First-principles data

r2SCAN run on Ag2RhF6 (P21/c, monoclinic) finished: mean atoms-in-molecules (AIM) basin volume for Ag = 19.0 Å³, mean atoms-in-molecules (AIM) basin volume for Rh = 11.0 Å³, mean atoms-in-molecules (AIM) basin volume for F = 14.1 Å³
r2SCAN run on VNi2B4 (Immm, orthorhombic) finished: mean atoms-in-molecules (AIM) basin volume for V = 7.8 Å³, mean atoms-in-molecules (AIM) basin volume for Ni = 9.2 Å³, mean atoms-in-molecules (AIM) basin volume for B = 7.2 Å³
r2SCAN+rVV10 run on YPoI (Pmmn, orthorhombic) finished: mean atoms-in-molecules (AIM) basin volume for Y = 16.7 Å³, mean atoms-in-molecules (AIM) basin volume for Po = 49.5 Å³, mean atoms-in-molecules (AIM) basin volume for I = 51.0 Å³
r2SCAN+rVV10 run on Sr(SeH)I (P63mc, hexagonal) finished: mean atoms-in-molecules (AIM) basin volume for Sr = 21.1 Å³, mean atoms-in-molecules (AIM) basin volume for H = 7.6 Å³, mean atoms-in-molecules (AIM) basin volume for Se = 39.3 Å³, mean atoms-in-molecules (AIM) basin volume for I = 55.0 Å³
r2SCAN+rVV10 run on Ca2SnBi2 (P63/mmc, hexagonal) finished: mean atoms-in-molecules (AIM) basin volume for Ca = 16.6 Å³, mean atoms-in-molecules (AIM) basin volume for Sn = 32.1 Å³, mean atoms-in-molecules (AIM) basin volume for Bi = 47.3 Å³
r2SCAN+rVV10 run on Tl2Cu2Hf3Se8 (C2/m, monoclinic) finished: mean atoms-in-molecules (AIM) basin volume for Tl = 27.7 Å³, mean atoms-in-molecules (AIM) basin volume for Cu = 13.3 Å³, mean atoms-in-molecules (AIM) basin volume for Hf = 13.1 Å³, mean atoms-in-molecules (AIM) basin volume for Se = 29.8 Å³
r2SCAN run on La3Mg4Cu4 (Immm, orthorhombic) finished: mean atoms-in-molecules (AIM) basin volume for La = 25.5 Å³, mean atoms-in-molecules (AIM) basin volume for Mg = 9.2 Å³, mean atoms-in-molecules (AIM) basin volume for Cu = 33.9 Å³
r2SCAN run on Pd7InS2 (I4/mmm, tetragonal) finished: mean atoms-in-molecules (AIM) basin volume for Pd = 16.5 Å³, mean atoms-in-molecules (AIM) basin volume for In = 14.8 Å³, mean atoms-in-molecules (AIM) basin volume for S = 14.4 Å³
r2SCAN run on UNiGa (P-62m) finished: mean atoms-in-molecules (AIM) basin volume for U = 20.6 Å³, mean atoms-in-molecules (AIM) basin volume for Ni = 15.3 Å³, mean atoms-in-molecules (AIM) basin volume for Ga = 16.1 Å³
r2SCAN run on VCo6Zn5 (Cmmm, orthorhombic) finished: mean atoms-in-molecules (AIM) basin volume for V = 9.6 Å³, mean atoms-in-molecules (AIM) basin volume for Co = 12.3 Å³, mean atoms-in-molecules (AIM) basin volume for Zn = 11.5 Å³
r2SCAN run on V4Mo3Cr (P4/mmm, tetragonal) finished: mean atoms-in-molecules (AIM) basin volume for V = 11.0 Å³, mean atoms-in-molecules (AIM) basin volume for Mo = 17.8 Å³, mean atoms-in-molecules (AIM) basin volume for Cr = 14.3 Å³
r2SCAN run on Sr2Ag3In4Ga (P-4m2, tetragonal) finished: mean atoms-in-molecules (AIM) basin volume for Sr = 21.1 Å³, mean atoms-in-molecules (AIM) basin volume for Ag = 26.5 Å³, mean atoms-in-molecules (AIM) basin volume for In = 26.7 Å³, mean atoms-in-molecules (AIM) basin volume for Ga = 23.7 Å³
r2SCAN run on Ca2Ir4GeP3 (P-4m2, tetragonal) finished: mean atoms-in-molecules (AIM) basin volume for Ca = 12.2 Å³, mean atoms-in-molecules (AIM) basin volume for Ir = 20.3 Å³, mean atoms-in-molecules (AIM) basin volume for Ge = 13.4 Å³, mean atoms-in-molecules (AIM) basin volume for P = 15.1 Å³
r2SCAN run on Ca2Ag2In3 (C2/m, monoclinic) finished: mean atoms-in-molecules (AIM) basin volume for Ca = 15.7 Å³, mean atoms-in-molecules (AIM) basin volume for Ag = 26.9 Å³, mean atoms-in-molecules (AIM) basin volume for In = 29.1 Å³
r2SCAN run on Sc6Pd5Si (Cmmm, orthorhombic) finished: mean atoms-in-molecules (AIM) basin volume for Sc = 10.9 Å³, mean atoms-in-molecules (AIM) basin volume for Pd = 24.8 Å³, mean atoms-in-molecules (AIM) basin volume for Si = 25.2 Å³
r2SCAN run on YNb6Sn6 (P6/mmm, hexagonal) finished: mean atoms-in-molecules (AIM) basin volume for Y = 16.6 Å³, mean atoms-in-molecules (AIM) basin volume for Nb = 17.6 Å³, mean atoms-in-molecules (AIM) basin volume for Sn = 26.0 Å³